Calculated properties

We ran r²SCAN+rVV10 on Fd-3m MgRh2O4(111) grown on P-3m1 HfS2(0001) and found that its interface separation energy is 1.10 J m⁻², its shortest nearest-neighbor distance across the interface is 2.32 Å and its interface dipole potential is -1.17 eV.
When tin replacing germanium or silicon at the interface of C49-TiSi2(010) on Si0.5Ge0.5(001) (at a coverage of 0.81 × 10¹⁴ atoms cm⁻²) is calculated with r2SCAN meta-GGA (remark: an idealized interface; this method failed its lab check), the interfacial segregation energy relative to bulk Si0.5Ge0.5 is -0.26 eV, the segregation energy from bulk C49-TiSi2 is -1.39 eV and the electron Schottky barrier height shift, doped minus undoped is 0.03 eV.
When the BaZrO3/BaZr0.75Sn0.25O3 heterojunction, (001) orientation, at the in-plane lattice constant of BaZr0.75Sn0.25O3 is calculated with a dielectric-dependent hybrid+SOC (remark: this method failed a lab check: barrier for electrons), the conduction band lineup (second layer measured from the first layer) is 0.216 eV.
When I4/mcm Zr2Ni(110) on Pmc21 AlGaN2(010) [wurtzite (10-10)] is calculated with r²SCAN+rVV10 (remark: this method failed a lab check: work of separation), the interface separation energy is 3.11 J m⁻².
We ran r²SCAN+rVV10 with HSE06 band edges on the 2D heterostructure Mo0.5W0.5Se2/MoS2 (remark: this method failed a lab check: barrier for holes) and found that its valence band lineup (bottom layer measured from the top layer) is -0.793 eV.
When monolayer MoSe2 with an a-Sc2O3 overlayer is calculated with r²SCAN with hybrid band edges (remark: a learned potential made the glass; this method failed its lab check), the electron barrier height is 2.256 eV and the hole barrier height is 1.722 eV.
We ran r²SCAN+rVV10 with HSE06 band edges on a film of P6_3/mmc Pt2B(10-10) on I-42d CuGaSe2(103) (remark: this method failed a lab check: a barrier's change between two metals on one substrate) and found that its Schottky barrier Φ_n is 0.69 eV and its Schottky barrier Φ_p is 0.67 eV.
When MoIr on c-BN(001) is calculated with r²SCAN with HSE06 band edges (remark: this method failed its lab check), the Schottky barrier Φ_n is 3.78 eV and the Schottky barrier Φ_p is 2.01 eV.
We ran r²SCAN+rVV10 on Pm-3m LaAlO3(110) grown on Fm-3m HfN(100) (remark: this method missed its lab check) and found that its bulk static ε_zz of the film material (z along the film normal) is 29.5 and its bulk electronic dielectric constant of the film material normal to the interface is 4.48.
When the In0.3125Al0.0625Ga0.625P/In0.0625Ga0.9375As0.0625P0.9375 heterojunction, (001) orientation, at the in-plane lattice constant of AlP is calculated with HSE06+SOC, the conduction band lineup (second layer measured from the first layer) is 0.085 eV, the valence band lineup (first layer measured from the second layer) is 0.026 eV, the calculated E_g(first layer) is 2.052 eV and the calculated E_g(second layer) is 2.163 eV.
When Al0.1875Ga0.8125Sb/InAs on Al0.1875Ga0.8125Sb(001) is calculated with HSE06+SOC, the conduction band lineup (second layer measured from the first layer) is -1.016 eV, the valence band lineup (first layer measured from the second layer) is 0.469 eV, the calculated E_g(first layer) is 0.791 eV and the calculated E_g(second layer) is 0.244 eV.
When Pm-3m Ni3Ge(110) on P4/nmm PbBrF(001) is calculated with r²SCAN+rVV10 with HSE06 band edges (remark: this method failed a lab check: a barrier's change between two metals on one substrate), the Schottky barrier Φ_p is 2.75 eV.